ZrSSe, two-dimensional (2D) nanosheet; GGA-PBEsol (remark: doubtful); ionization potential 5.75 eV